First-principles data

1. Ba2Ga2Al (C2/m): r²SCAN perceptual lightness L* 78, CIELAB a* -1, CIE b* -2, C* 3
2. Co2AlGe2 (P-3m1): r²SCAN imaginary part of the dielectric constant due to interband transitions at 3 eV 10, imaginary part of the dielectric constant due to interband transitions at 5 eV 19
3. HgIn2Se3S (P1, no. 1): r2SCAN+rVV10 shifted to the HSE06 gap calculated absorption onset relative to the band gap 0.04 eV, energy at which direct absorption first reaches 10 per micrometre 2.80 eV, absorption coefficient at 589 nm from direct transitions 5.3 per μm, η_max of an ideal 0.5 μm thick solar cell (direct transitions only) 28.8 %
4. Bi2NiScO6 (Pc): r2SCAN+U Sc NQCC (absolute value) 8.57 MHz, position of the highest-frequency peak in the scandium NQR spectrum 1.79 MHz
5. K3Tl2InO6 (C2/m, no. 12): r²SCAN m* of holes at 4° from the a-axis 2.0 mₑ, b-axis hole mass mh,b 2.7 mₑ, hole effective mass at 4 degrees from the direction perpendicular to the ab plane 7.5 mₑ
6. LaCe2PbSn6 (Cmmm, no. 65): r²SCAN net magnetization 0.00 μB per atom
7. PbSn3Te4 (Cmmm, no. 65): r2SCAN+rVV10 bulk modulus K 46 GPa
8. CsRb2TaPo4 (I-42m, no. 121): r2SCAN shifted to the HSE06 gap+SOC refractive index in the long-wavelength limit 2.48, ε∞ 6.15, refractive index at a wavelength of 589 nm 2.88, birefringence Δn at long wavelengths 0.026, birefringence Δn at 589 nm 0.042, energy at which direct absorption first reaches 1 per micrometre 1.32 eV